formula, symmetry, method, result
Nd2Mg, Cmcm, r2SCAN+rVV10, B0 38 GPa
Nb4CrSi3, I4/mcm, r2SCAN, ΔEf -0.64 eV per atom
monoclinic sodium triniobate, P2₁/c, r2SCAN, shear modulus G 57 GPa; E-modulus 144 GPa
alpha-Zn₂BaAs₂, Pnma, r2SCAN+rVV10, B0 62 GPa